Computed values

When a Se_P center (site 5 of 8) in ordered In0.625Ga0.375P (No. 8) (1 in every 24 substituted) is calculated with r2SCAN (remark: doubtful), the substitution energy is 0.29 eV.
When Au substituting for Pd (next to 6 Pd, 1 Pt and 5 Sb) in PtPd3Sb (C2/m) (1 in 18) is calculated with PBEsol, the substitution energy is 0.49 eV.
When a Sb_Nb center in ScNbO4 (No. 30) (1 in every 8 substituted) is calculated with SCAN+rVV10 (remark: doubtful: it includes the strain energy of another functional's geometry), the substitution energy is 4.96 eV.
We ran r2SCAN on a Mo_Hf center in ScHfP2 (No. 141) (1 in every 8 substituted) and found that its substitution energy is 2.93 eV.
We ran PET-OMAD-S (machine-learned potential) on a B_Si center (site 1 of 10) in SnSi5 (No. 156) (1 in every 30 substituted) and found that its substitution energy is 0.30 eV.
We ran HSE06 on a Li_Pd center (next to 7 Ga, 1 Hf and 6 Pd) in HfPd3Ga2 (No. 164) (1 in every 18 substituted) and found that its substitution energy is 0.76 eV.
When a C_N center (next to 4 Nb, 1 Ti and 1 Zr) in Zr2TiNbN4 (No. 99) (1 in every 16 substituted) is calculated with SevenNet-l3i5 (machine-learned potential), the substitution energy is 0.78 eV.
We ran HSE06 on a W_Hf center in Hf2S (No. 164) (1 in every 18 substituted) and found that its substitution energy is 3.14 eV.